First-principles data

crystal  space group  method  remark  mixing energy relative to GeI₂ and GeBr₂ in the P3̄m1 structure [meV atom⁻¹]
ordered GeI₀.₇₅Br₁.₂₅  Cm  optB88-vdW  doubtful: it includes the strain energy of another functional's geometry  6.748